Calculated properties

PBEsol predicts that MgCd7SSe7 (space group P3m1) has a direction-averaged hole mass mh (harmonic mean) of 0.253 mₑ, a Voigt–Reuss–Hill shear modulus of 15.10 GPa, an E_Hill of 41.30 GPa, an elastic stiffness coefficient c11 of 73.57 GPa and an elastic stiffness coefficient c12 of 44.56 GPa.
PBEsol gives ScAlB2N4 (space group Pm) a direction-averaged hole mass mh (harmonic mean) of 1.240 mₑ.
r2SCAN predicts that CdZn2HgSTe3 (space group Amm2) has a direction-averaged hole mass mh (harmonic mean) of 0.172 mₑ, a Γ-point frequency of the computational cell's topmost phonon branch of 250.4 cm⁻¹ and an enthalpy of mixing ΔH_mix from the Amm2 end members CdHg3STe3 and CdZn3STe3 of 12.39 meV atom⁻¹.
vdW-DF predicts that HfSnPtS6 (space group P312) has a direction-averaged hole mass mh (harmonic mean) of 1.387 mₑ.